DFT results

PBEsol predicts that BiNaO6Ti2 (space group R3, #146) (+1.6% uniaxial deformation along [0001], cell otherwise fixed) has a static dielectric constant of 70.4. In experiments on unstrained Bi0.5Na0.5TiO3 (alloy, R3c), the static permittivity is 302.6 (ceramic, at 1 kHz). PET-OMat-S (machine-learned potential) gives AgGaSi (space group F-43m, #216) (remark: without LO-TO splitting) a highest zone-center phonon frequency of 206 cm-1. PBE predicts that MgO6Sn2Zn (space group R3, #146) (+3% biaxial strain parallel to (11-20), zero out-of-plane strain) has a mean distance to the nearest neighbour of 2.077 Å, a shortest distance from Zn to its first shell of neighbours of 2.058 Å and a longest distance from Zn to its first shell of neighbours of 2.085 Å. PBEsol predicts that N6NbTa5 (space group Cm, #8) (+1% uniaxial strain parallel to [100]) has a longest distance from Nb to its first shell of neighbours of 2.174 Å and a mean transverse strain of -0.253 %. PET-OMat-S (machine-learned potential) gives PtGe2Te3 (space group Immm) a formation energy of -0.09 eV/atom. PBE predicts that GaIn4P5 (space group R3m, #160) has a formation energy of -0.26 eV/atom. MACE-MPA-0 (machine-learned potential) predicts that Mn2O5Sr2 (space group Pbam, #55) (-0.75% equibiaxial strain in (010)) (remark: not the ground state) has an energy relative to the unstrained cell of 0.695 meV/atom and a mean in-plane stress, positive in tension of -1.120 GPa. PBEsol predicts that RuMoSi4 (space group P4/mmm) has a density of states within about 0.2 eV of the Fermi level of 0.313 states/eV per atom.